DFT results

[Tersoff (force field)] 27R-SiC, uniaxial ε_[1-100] = +1.5%, ε⊥ = 0: strain-induced change in total energy = 3.471 meV/atom, uniaxial stress (tension positive) = 7.099 GPa
[PBE] Zn5S3Se2 (R3m), -1.5% (10-10) biaxial strain: strain-induced change in total energy = 3.568 meV/atom, avg. in-plane stress (+ = tension) = -1.662 GPa
[PBE] stannite-type SnHgCu2Se4, shear strain of +3% between the [100] and [001] directions: strain-induced change in total energy = 2.040 meV/atom, tangential stress = 0.844 GPa
[MACE-MPA-0 (machine-learned potential)] VSnSe3S, sheet, -0.8% biaxial strain in its plane: strain-induced change in total energy = 0.964 meV/atom, mean in-plane stress (σxx + σyy)/2 (negative in compression) = -0.499 N/m